## RuPtO4 (space group Cmmm, No. 65)
r²SCAN results
remark: doubtful
lowest optical phonon at the zone centre (negative if imaginary): 117.0 cm⁻¹